CaPt4Y3 [I4/mmm, no. 139] | r2SCAN | bandwidth of hyperbolic dispersion 0.00 eV | average interband ε₂ between 800 and 2500 nm 7.5